| Crystal | Case | Functional | Remark | Result |
|---|---|---|---|---|
| elementary step Mo(CH3)Cl4* + * → MoCl4* + CH3* on Mo(321) | - | optB88-vdW//rev-vdW-DF2 | this method puts whole depositions too far uphill | reaction energy (each species adsorbed separately) -1.10 eV |
| Cu2O(100) with a bridging OH density of 5.6 nm⁻², as a model of the native oxide on Cu | reaction [C5H7O2]* + Ru(tmm)(CO)3 → [C5H7O2]Ru(tmm)(CO)2* + CO (Ru(tmm)(CO)3 = tricarbonyl(trimethylenemethane)ruthenium) at a full inhibitor layer of acetylacetone (enol) (bound by Hacac + OH* → C5H7O2* + H2O; 2.8 per nm²), 1.43 nm² periodic slab model | optB88-vdW//r2SCAN+rVV10 | not checked against measurements; the separated products may be too high | reaction energy (from the separated reactants to the separated products) 1.08 eV |
| SiBr2Cl(a) → SiBr2(a) + Cl(a) step on the C49-TiSi2(021) slab terminated by Si (bulk cell with a < c < b) | - | r2SCAN+rVV10//rev-vdW-DF2 | not checked against measurements | reaction energy (each species adsorbed separately) -0.71 eV |
| amorphous SiO2 dried to 1.4 free OH per nm², with strained Si atoms exposed | reaction Ru(tmm)(CO)3 → Ru(tmm)(CO)2* + CO (Ru(tmm)(CO)3 = tricarbonyl(trimethylenemethane)ruthenium) at a full inhibitor layer of aniline (bound by aniline → C6H6N* + H*; 1.4 per nm²), less one molecule per cell,, 1.45 nm² periodic slab model | r2SCAN+rVV10 | not checked against measurements; one patch of a glass that a learned potential made; the slab has a lower form | reaction energy (from the separated reactants to the adsorbed products) 0.46 eV; reaction energy (from the separated reactants to the separated products) 0.63 eV |
| reaction Ir(hfac)(CO)2* + O* → Ir(CF3C(O)CC(CF3)O)(CO)2* + OH* on Ir(211) | hfac: hexafluoroacetylacetonate | RPBE//rev-vdW-DF2 | this method puts whole depositions too far uphill | reaction energy (each species adsorbed separately) 0.12 eV |
| surface step WCl5* + Si* → WCl4* + SiCl* on the (110) face of tungsten | - | r2SCAN+rVV10//rev-vdW-DF2 | this method puts whole depositions too far uphill | reaction energy (each species adsorbed separately) -0.19 eV |
| *Ta(NH3)Cl3 → *Ta(HCl)(NH2)Cl2 on ε-TaN(10-11) (N-terminated) | - | RPBE//rev-vdW-DF2 | this method puts whole depositions too far uphill | reaction energy (each species adsorbed separately) 1.27 eV |
| bare Cu(111) surface | reaction [C2H5S]* + HfCp(NMe2)3 → NMe2* + [C2H5S]Hf(C5H5)(NMe2)2 (HfCp(NMe2)3 = (cyclopentadienyl)tris(dimethylamido)hafnium) at a full inhibitor layer of ethanethiol (bound by EtSH → C2H5S* + ½ H2; 6.1 per nm²), less one molecule per cell,, 1.48 nm² periodic slab model | optB88-vdW//r2SCAN+rVV10 | not checked against measurements; the separated products may be too high | reaction energy (from the separated reactants to the separated products) 1.16 eV |
| surface reaction SiFN(CH3)2* → SiN(CH3)2* + F* on the Si-terminated PtSi(011) surface (axes b < a < c) | - | RPBE//rev-vdW-DF2 | not checked against measurements | reaction energy (each species adsorbed separately) -0.29 eV |
| adsorbate-free α-MoO3(010) | ligand transfer O* + BF3 → O-BF2* + F*, which hands F to a top Mo atom (originally bonded to 6 O), in-plane supercell area: 1.29 nm2 | HSE06-D3(BJ)//r2SCAN+rVV10 | not checked against measurements; a structure isn't fully relaxed; the slab may be too thin | reaction energy (from the separated reactants to the product) 0.47 eV |
| reaction Co(EtCp)* → Co* + (EtCp)* on Al/Co-terminated CoAl(110) | - | optB88-vdW//rev-vdW-DF2 | this method puts whole depositions too far uphill; the program warned about an electronic state | reaction energy (each species adsorbed separately) 0.80 eV |
| amorphous HfO2 with 6.7 OH per nm² | reaction O-H* + HfCp(NMe2)3 → O-Hf(C5H5)(NMe2)2* + HNMe2 (HfCp(NMe2)3 = (cyclopentadienyl)tris(dimethylamido)hafnium) at a full inhibitor layer of methanesulfonic acid (bound by MeSO3H + OH* → CH3SO3* + H2O; 4.2 per nm²), 1.19 nm² cell | optB88-vdW//r2SCAN+rVV10 | not checked against measurements; a product has no bond to the surface, and might desorb; a surface atom is drawn up, over an unknown barrier; one patch of a glass that a learned potential made | reaction energy (from the separated reactants to the adsorbed products) 0.16 eV; reaction energy (from the separated reactants to the separated products) 0.14 eV |
| phosphosilicate glass with one P to eight Si (modelled as Si32P4O74) | reaction Si-O + H2 → Si-H + H-O of one molecule with one Si-O bond, at one 1.63 Å bond picked for a low transition state, with the attacked Si bonded to 4 O, and the leaving O to 2 Si at an angle of 127° to the bond | rev-vdW-DF2 on r2SCAN+rVV10 geometries | the same calculation in r2SCAN+rVV10 missed its lab check on reaction energies; the glass is a bond-switching model | reaction energy (from the free gas and the empty glass, negative if favourable) 0.98 eV |
| Si3H8(ads) → SiH3SiH2(ads) + SiH3(ads) on mixed-terminated (Ni/Si) NiSi(111) | - | RPBE//rev-vdW-DF2 | not checked against measurements | reaction energy (each species adsorbed separately) -1.39 eV |
| Rh(111) with 1.0 Cl per nm² on its terrace | etch step *RhCl2 + *Cl → RhCl3(g) (the Rh is an adatom, and takes Cl from the terrace), 0.99 nm² cell | RPBE//r2SCAN+rVV10 | not checked against measurements; its electronic state is in doubt; r2SCAN+rVV10's magnetism here may be an artefact | reaction energy (to the adsorbed products, before desorption) 0.36 eV; reaction energy (to the adsorbed product in its lowest form found) 0.29 eV |
| pristine GaAs(001) c(4×4)β | reaction SiH4(g) → SiH3* + H* (dissociative adsorption) at the two atoms of one dimer (bare As and bare As), the block's central dimer, A_cell = 1.28 nm² | RPBE//r2SCAN+rVV10 | not checked against measurements; other bonds change too | reaction energy (from the separated reactants to the product) 1.20 eV |
| bare Ru(0001) surface | reaction thiophene → C4H4S* (with its ring open), 1.01 nm² periodic slab model | RPBE//r2SCAN+rVV10 | not checked against measurements | reaction energy (from the separated reactants to the adsorbed products) -1.96 eV |
| the reaction BC* → B* + C* on Si-terminated NbSi2(10-12) | - | r2SCAN+rVV10//rev-vdW-DF2 | not checked against measurements | reaction energy (each species adsorbed separately) 0.51 eV |
| (2×1)-reconstructed Si(100) carrying one F on every dimer atom | etch step (*Si)2GeF2 + F(g) → Ge-F-Si, with the radical bridging the two atoms whose bond has parted (F• breaking the Ge-Si back bond, from the Ge side; once the site has reacted with 1 F2; Ge in place of the reacting Si atom), in-plane supercell area: 1.18 nm2 | HSE06-D3(BJ)//r2SCAN+rVV10 | not checked against measurements; its electronic state is in doubt; other bonds change too | reaction energy (from the separated reactants to the product) -2.35 eV |
| amorphous Zr2Al2O7 network | reaction Al-O + NH3 → Al-NH2 + H-O of one molecule with one Al-O bond, attack at Al 4-fold coordinated by O, leaving O linked to 2 Al and 1 Zr at 112° and 135° to the reacting bond, one 1.79 Å bond chosen for low product energy | r2SCAN+rVV10 | this method missed its lab check on reaction energies; a learned potential made the glass; other bonds change too; the search is unsure in glasses with a metal; the attacked bond doesn't fully break | reaction energy (from the free gas and the empty glass, negative if favourable) 0.11 eV |
| reaction MoCl* → Mo* + Cl* on Mo/N-terminated β-Mo2N(001) | - | r2SCAN+rVV10//rev-vdW-DF2 | this method puts whole depositions too far uphill | reaction energy (each species adsorbed separately) 0.54 eV |
| the reaction HCl* + O* → OH* + Cl* on Si-terminated NiSi2(111) | - | r2SCAN+rVV10//rev-vdW-DF2 | not checked against measurements | reaction energy (each species adsorbed separately) -2.48 eV |
| amorphous Si28B6P4O75 (BPSG, 3 B : 2 P : 14 Si) | reaction P=O + HF → P(F)-OH of one molecule with one P=O bond, at one 1.45 Å bond picked as typical, with the attacked P bonded to O at 1.45, O at 1.57, O at 1.57 and O at 1.58 Å, and the double bond's O to P at 1.45 Å, the 2nd of 2 such | r2SCAN on r2SCAN+rVV10 geometries | the same calculation in r2SCAN+rVV10 missed its lab check on reaction energies; the glass is a bond-switching model | reaction energy (from the free gas and the empty glass, negative if favourable) -0.23 eV |
| cleavage of SiF2CH3* into CH3* and SiF2* on IrSi(011) terminated by Si (axis convention b < a < c) | - | r2SCAN+rVV10//rev-vdW-DF2 | not checked against measurements | reaction energy (each species adsorbed separately) -0.62 eV |